First-principles data

Y2Ni2Sn (Immm), (101) surface, ending in half a plane of Ni over Y by r²SCAN => Δz of surface Ni (positive away from the slab center) -0.34 Å
HgZnS2 (Cm), (010) surface, ending in HgZnS2 over HgZnS2 by r²SCAN => Δz of surface Zn (positive away from the slab center) -0.54 Å
Er-Cu-Sn compound ErCuSn (P6<sub>3</sub>/mmc, #194), (11-21) facet, a half-occupied layer of Er termination above CuSn by r²SCAN => Δz of surface Er (positive away from the slab center) -0.27 Å
K<sub>2</sub>MnS<sub>2</sub> (potassium manganese sulfide) (Ibam, #72), (010) facet, K termination above S by r²SCAN+rVV10 => Δz of surface K (positive away from the slab center) -0.01 Å